First-principles data

tetragonal TaCrP [P4/nmm] by DFT-r2SCAN -> average Bader volume of Ta 14.0 Å^3, average Bader volume of Cr 9.8 Å^3, average Bader volume of P 16.6 Å^3
tetragonal Y₂Cu₂O₂TeSe [P4mm] by DFT-r2SCAN -> average Bader volume of Y 13.7 Å^3, average Bader volume of Cu 13.7 Å^3, average Bader volume of O 13.0 Å^3, average Bader volume of Te 33.0 Å^3, average Bader volume of Se 26.1 Å^3
orthorhombic Zr₄Ga₂Al₉Si [Pmmm] by DFT-r2SCAN -> average Bader volume of Zr 15.9 Å^3, average Bader volume of Ga 19.2 Å^3, average Bader volume of Al 16.5 Å^3, average Bader volume of Si 22.0 Å^3
Zn2NF [I-42d] by DFT-r2SCAN -> average Bader volume of Zn 12.1 Å^3, average Bader volume of N 14.6 Å^3, average Bader volume of F 13.9 Å^3
orthorhombic MoCoGe [Pnma] by DFT-r2SCAN -> average Bader volume of Mo 14.6 Å^3, average Bader volume of Co 11.4 Å^3, average Bader volume of Ge 13.8 Å^3
Zr5Ge3 [I4/mcm] by DFT-r2SCAN -> average Bader volume of Zr 17.3 Å^3, average Bader volume of Ge 24.0 Å^3
monoclinic Ba₂Mg₉Al₃ [C2/c] by DFT-r2SCAN -> average Bader volume of Ba 30.2 Å^3, average Bader volume of Mg 13.5 Å^3, average Bader volume of Al 54.4 Å^3
triclinic C₂₁H₁₈O₇ [P1] by r2SCAN+rVV10 -> average Bader volume of C 9.3 Å^3, average Bader volume of H 5.9 Å^3, average Bader volume of O 15.2 Å^3